Simulation summary

Formula	System	Method	Remark	¹⁷O quadrupole coupling C_Q (eQV_zz/h) [MHz]	Electric-field-gradient (EFG) asymmetry η
low-density amorphous structure of InGaZnO4 at 5.53 grams per cubic centimetre	O atom (bonded to 1 In, 1 Ga and 1 Zn; 3.28 Å from the defect) at an O vacancy holding two H (charge +2; as one H on metal and a hydroxyl; the missing O was bonded to 3 In and 1 Ga; nearest metals Ga at 1.9 Å, In at 2.3 Å, In at 2.4 Å, In at 2.6 Å and In at 3.5 Å)	r2SCAN meta-GGA	such values missed their lab check; a learned potential made the glass; includes a lasting rearrangement of the glass	4.04	0.60